| Crystal | Symmetry | Theory | Result |
|---|---|---|---|
| MnCo2Al | No. 123 | r²SCAN | density ρ 7.290 g/cm3; mean nearest-neighbour distance 2.443 Å; unit cell dimension a 5.672 Å; lattice parameter c 5.658 Å |
| HfZrTa2NbC5 | Imm2 | r²SCAN | d_max from Ta to its first coordination shell 2.272 Å |